First-principles data

We ran HSE06-D3(BJ)//r2SCAN+rVV10 on the reaction [C2H3O2]* + Hf(OtBu)4 → OtBu* + [C2H3O2]Hf(OtBu)3 (Hf(OtBu)4 = tetrakis(tert-butoxo)hafnium) at a full inhibitor layer of acetic acid (bound by AcOH + OH* → C2H3O2* + H2O; 3.4 per nm²) on amorphous SiO2 with 4.1 OH per nm² (1.45 nm² cell) (remark: not checked against measurements; one patch of a glass that a learned potential made; the slab has a lower form) and found that its reaction energy to the adsorbed products, relative to the separated reactants is -1.06 eV and its ΔE, separated reactants → separated products is -0.12 eV.